Computed values

SrIr2SnSb [P4/nmm, No. 129] by r²SCAN → number of 5s electrons per antimony atom in filled states 1.6, EF-referenced center of mass of the occupied Sb 5s partial DOS -10.61 eV, number of 5p electrons per antimony atom in filled states 3.5, EF-referenced center of mass of the occupied Sb 5p partial DOS -4.43 eV
Pd6Cu5In [Cmmm, No. 65] by r²SCAN → number of 5p electrons per indium atom in filled states 2.1, EF-referenced center of mass of the occupied In 5p partial DOS -3.97 eV
Na3YU2Te6 [C2/m, No. 12] by r2SCAN+rVV10 → number of 4d electrons per yttrium atom in filled states 1.8, number of 6d electrons per uranium atom in filled states 2.0, number of 5f electrons per uranium atom in filled states 3.2, band center ε_5f − E_VBM of occupied U states -0.24 eV, number of 5s electrons per tellurium atom in filled states 1.7, band center ε_5s − E_VBM of occupied Te states -11.18 eV
YAcO2S [P4mm] by r²SCAN → number of 4d electrons per yttrium atom in filled states 1.3, band center ε_4d − E_VBM of occupied Y states -2.33 eV, number of 6d electrons per actinium atom in filled states 1.3, band center ε_6d − E_VBM of occupied Ac states -2.29 eV, number of 5f electrons per actinium atom in filled states 0.4, band center ε_5f − E_VBM of occupied Ac states -1.75 eV